crystal & space group & case & method & remark & result & measured \\
\hline
ferroelectric orthorhombic HfO$_{2}$ (100) & - & 5.2-Å-thick slab & HSE06@PBE & - & electron affinity χ 2.69 eV & HfO2 (phase not stated): electron affinity = 2.7 eV \\
Al$_{2}$NP (11$\bar{2}$0) & P3m1, #156 & 7.0-Å-thick slab & HSE06 & - & calculated minimum direct energy gap 2.409 eV & - \\
BaCdAsF & P4/nmm, #129 & point defect $\mathrm{In_{Cd}}$, 1 in every 8 substituted & PBE & - & ΔE$_{sub}$ 0.86 eV & - \\
ZrSnS2Se2 & P2/m & sheet, 1 layer & PBE+rVV10L & doubtful & work function φ 6.16 eV & - \\